{"formula": "quartz (SiO2)", "sg": "P3_221, trigonal", "case": "complex formed by Mg replacing Si and N replacing O, charge 0, spin 1/2, about C1 symmetry, nucleus: O with 1 N at 1.34 Å and 1 Si at 1.71 Å, 1.34 Å from the atom with the most spin", "xc": "r2SCAN on HSE06 geometries", "remark": "in a test radical the isotropic part was over 25% off the all-electron value", "isotropic ¹⁷O hyperfine coupling a [MHz]": -41.8, "axial ¹⁷O hyperfine coupling b (A∥ = a + 2b) [MHz]": -37.6}